First-principles data

Task: estimate the r2SCAN on r2SCAN+rVV10 geometries result for a C atom (in C3H7Cl3MoO; bonded to 3 H and C; one of 2 alike) of the adsorbed product of the step O-MoCl4* + iPrOH → O-MoCl3(OiPr)* + HCl (earlier: MoCl5 binds at O-H and loses Cl as HCl) on α-cristobalite SiO2(101) surface with 4.9 single silanol groups per nm² (coverage 0.61 per nm²) (remark: the product may have lower forms).
Answer: Bader atomic charge q(C) in the electronic ground state -0.05 e, Bader atomic charge q(C) in the core-hole final state, hole charge counted -1.09 e and Bader electron gain ΔN of the adsorbate in response to core ionization (overestimates the transferred charge) 0.11